crystal; case; functional; remark; ⁷¹Ga NMR quadrupolar coupling parameter C_Q [MHz]
a-InGaZnO₄ obtained at a quenching rate of 270 K ps⁻¹; "Ga atom (bonded to 4 O; 2.33 Å from the defect) at interstitial H (charge +1; as a hydroxyl; nearest metals Ga at 2.3 Å, Zn at 2.5 Å, Zn at 2.7 Å, In at 2.8 Å and In at 3.5 Å)"; HSE06 on r2SCAN geometries; "such values missed their lab check; a learned potential made the glass; includes a lasting rearrangement of the glass"; 6.7